{"formula": "InGaZnO4 (IGZO)", "sg": "R3m", "case": "(11-20) surface, film thickness 6.7 Å", "xc": "GGA-PBE", "CBM depth below vacuum [eV]": 4.80}
{"formula": "Ga4S2SeTe", "case": "two-dimensional structure", "xc": "GGA-PBEsol", "remark": "doubtful", "CBM depth below vacuum [eV]": 4.19}
{"formula": "10H-PbI2", "sg": "P3m1", "case": "sheet, 3 layers", "xc": "PBE0@PBE", "CBM depth below vacuum [eV]": 3.30}
{"formula": "BiNaSSe", "sg": "Pmn21", "case": "(100) surface, film thickness 6.3 Å", "xc": "PBE0@PBE", "CBM depth below vacuum [eV]": 2.82}